Computed values

## m-HfO2, Sr(Hf) defect, net spin 0 μB at charge 0 and 1 μB at charge -1, in a metastable form at charge -1
HISS results
remark: one charge is never the lowest (negative U); one vibration describes it poorly; such values missed their lab check
effective vibrational energy ħΩ of the charge 0 state along the 0/-1 configuration coordinate: 80 meV
dimensionless Huang–Rhys coupling constant S for the defect relaxing in charge state -1 from its charge 0 geometry: 100
effective vibrational energy ħΩ of the charge -1 state along the 0/-1 configuration coordinate: 41 meV